At the rev-vdW-DF2 level, an ordered monolayer of the alkyne C10H18 (R-C≡CH → RCC* + ½ H2, R = octyl) on clean Au(111) single-crystal surface (5.49 molecules per nm², 2 per cell) (remark: not checked against measurements; without the herringbone reconstruction) shows a grafting energy per molecule from the vapour onto the ungrafted surface (favourable when negative) of -0.41 eV, a monolayer formation energy per unit area from the uncoated surface and the gas (negative if favourable) of -2.2 eV/nm² and a bare-surface work function Φ_0 of 5.48 eV. At the BEEF-vdW on rev-vdW-DF2 geometries level, an ordered monolayer of the phosphonic acid C6H7O3P (R-PO(OH)2 → RPO3* + H2, R = phenyl) on bare Ru(0001) (4.54 molecules per nm², 2 per cell) (remark: not checked against measurements) shows a grafting energy per molecule from the vapour onto the ungrafted surface (favourable when negative) of -1.56 eV and a bare-surface work function Φ_0 of 5.23 eV.